DFT results

1. SiClF(ads) → SiF(ads) + Cl(ads) on NiSi(010) (Ni/Si termination, b < a < c): r²SCAN+rVV10//rev-vdW-DF2 (remark: not checked against measurements) reaction energy with each species adsorbed separately -0.27 eV
2. the reaction N2O* → NO* + N* on Ni(111): optB88-vdW//rev-vdW-DF2 (remark: not checked against measurements) reaction energy with each species adsorbed separately -1.63 eV
3. amorphous Si3N4 with 4.3 NH2 and 4.3 NH per nm², reaction N-H* + BuCHCH2 → N-(BuCHCH2·H)* (BuCHCH2 = 1-hexene), 1.16 nm² cell: ωB97M-V//r²SCAN+rVV10 with a CCSD(T) cluster correction (remark: not checked against measurements; its edge-sharing tetrahedra may be unusually reactive; one patch of a glass that a learned potential made; the slab has a lower form) E(adsorbed products) − E(separated reactants) -1.08 eV
4. amorphous SiO2 surface with an OH density of 4.1 nm⁻², reaction O-H* + RuCp2 → O-Ru(C5H5)* + CpH (RuCp2 = bis(cyclopentadienyl)ruthenium) at a full inhibitor layer of butylphosphonic acid (bound by BuPO3H2 + OH* → PC4H10O3* + H2O; 3.4 per nm²), less one molecule per cell,, A = 1.45 nm² per cell: rev-vdW-DF2//r²SCAN+rVV10 (remark: not checked against measurements; one patch of a glass that a learned potential made; the slab has a lower form) E(adsorbed products) − E(separated reactants) 0.88 eV
5. CH3NC(CH3)NCH* → CH3NC(CH3)NC* + H* on Al/Ni-terminated NiAl(110): rev-vdW-DF2 (remark: not checked against measurements) reaction energy with each species adsorbed separately 0.21 eV
6. amorphous HfO2 surface with an OH density of 6.7 nm⁻², reaction O-[C6H11]* + Ru(EtCp)2 → O-Ru(EtCp)* + [C6H11]EtCp (Ru(EtCp)2 = bis(ethylcyclopentadienyl)ruthenium) at a full inhibitor layer of 3-hexyne (bound by hexyne + H* → C6H11*; 2.5 per nm²), A = 1.19 nm² per cell: r²SCAN+rVV10 (remark: not checked against measurements; one patch of a glass that a learned potential made; the separated products may be too high) net reaction energy with reactants and products at infinite separation 2.74 eV
7. bare TiN(100) surface, reaction [C4H9S]* + MoOCl4 → Cl* + [C4H9S]MoOCl3* at a full inhibitor layer of butanethiol (bound by BuSH → C4H9S* + ½ H2; 5.6 per nm²), less one molecule per cell,, A = 1.78 nm² per cell: optB88-vdW//r²SCAN+rVV10 (remark: not checked against measurements; other bonds change too; the reference layer relaxed to a lower form) net reaction energy with reactants and products at infinite separation 0.56 eV
8. clean molybdenum (110) surface, reaction Hf(NMe2)4 → C8H23HfN4* + H* (by C-H scission; Hf(NMe2)4 = tetrakis(dimethylamido)hafnium), A = 1.12 nm² per cell: r²SCAN+rVV10 (remark: not checked against measurements) E(adsorbed products) − E(separated reactants) -4.46 eV